Calculated properties

NiAl [Pm$\bar{3}$m, #221], He bound to the Ni vacancy, He next to 8 Al and 6 Ni / r²SCAN / shortest He-Al distance 2.48 Å / shortest He-Ni distance 2.90 Å / distance of He from the nearest ideal Ni site (a vacated one) 0.00 Å